First-principles data

Compound & Case & Theory & Remark & O 1s XPS binding energy shift (initial-state approximation) referenced to the mean of all O sites in the defect-free film [eV] & Initial-state O 1s core-level binding energy shift relative to the same atom in the defect-free structure [eV] \\
\hline
InGaZnO4 in the amorphous state & O atom (bonded to 1 In, 1 Ga and 2 Zn; 3.18 Å from the defect) at an O vacancy (charge +2; the missing O was bonded to 1 Ga and 2 Zn; nearest metals Zn at 2.0 Å, Zn at 2.0 Å, Ga at 2.6 Å, Ga at 2.9 Å and In at 3.7 Å) & DFT-r2SCAN & not checked against measurements; a learned potential made the glass; includes a lasting rearrangement of the glass; without the cell's charged background, about 0.2 eV higher per unit of positive charge; with the core hole its sign may differ & 0.55 & 0.10 \\